Calculated properties

We ran SevenNet-0 (machine-learned potential) on orthorhombic LaLuAl2O6 (No. 44) and found that its formation energy per atom is -3.33 eV/atom.
We ran PBEsol on rock-salt rubidium hydride and found that its conduction-band effective mass is 0.46 m_e.
When orthorhombic Ti2PdCu (No. 25) is calculated with PBEsol, the atomic volume is 14.4 Å^3/atom.
We ran PBEsol on orthorhombic Sr2HfZrO6 (No. 38) and found that its atomic volume is 14.0 Å^3/atom.
When MoTe4Br (P-1) (at 1 GPa) is calculated with r2SCAN+rVV10, the conduction-band effective mass is 0.40 m_e.
When TiVW2N2 (C2221) is calculated with MS2, the density of states N(E) averaged over approximately EF ± 0.4 eV is 0.424 states/eV per atom.
We ran PBE on rhombohedral ScGa2AlO6 (No. 146) and found that its atomic volume is 10.2 Å^3/atom.
When Cd2SeTe (P-4m2) is calculated with bond-order (force field), the energy per atom referenced to the R3m atomic arrangement is -8.975 meV atom⁻¹.
We ran PBE on cubic BaSrMgReO6 (No. 216) (-1.5% uniaxial strain along [001]) and found that its density of states N(E) averaged over approximately EF ± 0.2 eV is 0.389 states/eV per atom, its DOS spin polarization near EF is 77.19 %, its maximum local spin moment is 0.722 Bohr magnetons, its strain energy per atom is 1.639 meV atom⁻¹ and its longitudinal stress in uniaxial tension (+) or compression (−) is -2.568 GPa.
We ran PET-MAD-S 1.6 (machine-learned potential) on hexagonal TaNbAl6 (No. 187) (remark: without LO-TO splitting) and found that its highest Γ-point phonon frequency is 374 cm-1.
When rutile TiO2 (P42/mnm) (+1.5% uniaxial strain along [001]) is calculated with GFN1-xTB (tight binding), the strain energy per atom is 1.568 meV atom⁻¹ and the longitudinal stress in uniaxial tension (+) or compression (−) is 3.545 GPa.
When orthorhombic Sc2Hf5ZrN2 (No. 38) (-1.5% biaxial strain in the (100) plane) is calculated with PBE, the atomic volume is 18.3 Å^3/atom.